rhombohedral CsAcSSe (R3m) | AM05 | E_f: -1.77 eV/atom
rhombohedral BaCO3 (R3m) | rev-vdW-DF2 | theoretical E_g^dir: 4.797 eV
Mo2Zn (P-3m1) | DFT-LDA | atomic volume: 14.5 A^3/atom
cubic VFeCoGa (F-43m), +1.6% biaxial strain in (001), no Poisson relaxation | DFT (PBEsol) (remark: without LO-TO splitting) | highest phonon wavenumber at q = 0 (without LO–TO splitting): 244 cm-1
cubic VRu3B (Pm-3m) | SevenNet-0 (machine-learned potential) | bulk modulus: 216 GPa
orthorhombic Pt3Cd (Cmmm), in the unit cell of Pt3In | DFT-LDA | density of states within about 0.2 eV of the Fermi energy: 0.794 states/eV per atom | average v_F: 4.299 10⁵ m/s
rhombohedral ordered Sn0.125Si0.375Ge0.5 (R3m) | r2SCAN meta-GGA | lowest q = 0 optical phonon frequency ν_opt (minus sign if imaginary): 49.78 cm-1
orthorhombic SrZn2O3 (Cmmm) | r2SCAN meta-GGA | ρ: 5.306 g/cm³ | average nearest-neighbor distance: 2.034 Å | lattice parameter along the a axis: 4.159 Å | lattice constant b: 11.61 Å | unit-cell parameter c: 3.454 Å | mean distance between the zinc site and the 4 closest atoms: 2.004 Å